DFT results

Within r2SCAN, B₈O in Cm is found to have a modulus of elasticity in shear of 200 GPa, an elastic modulus (E) of 458 GPa, a Poisson's ratio of 0.15, a volumetric mass density of 2.57 g/cm^3, a bulk modulus of 216 GPa and a universal anisotropy index A^U of 0.12. TaV2P in Cmcm was studied in r2SCAN, where its color coordinate L* equals 78, its redness (a*) equals 0.00, its b* value equals 2 and its C* (CIELAB color) equals 2. CaLaGa2 in Amm2 was studied in r2SCAN, where its imaginary dielectric function ε2 (interband only) at 0.5 eV equals 32, its imaginary dielectric function ε2 (interband only) at 0.75 eV equals 26, its imaginary dielectric function ε2 (interband only) at 1 eV equals 18, its imaginary dielectric function ε2 (interband only) at 1.25 eV equals 25, its imaginary dielectric function ε2 (interband only) at 1.5 eV equals 23 and its imaginary dielectric function ε2 (interband only) at 2 eV equals 19. Rb₂Ac₂HfS₆ in C2/m was studied in r2SCAN+rVV10, where its conduction-band effective mass equals 0.79 m₀. Within r2SCAN+rVV10, K₂GeAs₂ in Ibam is found to have an EFG Vzz (K) of 2.19 ×10²¹ V/m², a η of the EFG at K of 0.46, a K quadrupolar coupling constant CQ (absolute value) of 3.20 MHz, a frequency of the uppermost K NQR line of 1.65 MHz, an EFG Vzz (Ge) of 0.75 ×10²¹ V/m² and a η of the EFG at Ge of 0.59. Within r2SCAN, Ba2Zn4In3Ge in P-4m2 is found to have an electronic density of states at the Fermi level N(EF) of 0.44 per eV per atom. Within r2SCAN+U, Bi₄Co₆O₁₉ in R3 is found to have a plasma frequency of 0.65 eV, an rms band velocity at the Fermi level of 0.96 ×10⁵ m/s, a ρ0λ product of 120 ×10⁻¹⁶ Ω m², a lowest Drude plasma frequency of 0.58 eV, an ωp,max of 0.76 eV and a resistivity–mean free path product along the best axis of 87.2 ×10⁻¹⁶ Ω m². Within r2SCAN+rVV10, La₆Ir₂SeS₃ in C2/m is found to have a La 5d PDOS at EF (states/eV/La atom) of 0.79, a La 4f PDOS at EF (states/eV/La atom) of 0.088, an Ir 5d PDOS at EF (states/eV/Ir atom) of 0.15, a Se 4p PDOS at EF (states/eV/Se atom) of 0.048 and a S 3p PDOS at EF (states/eV/S atom) of 0.10.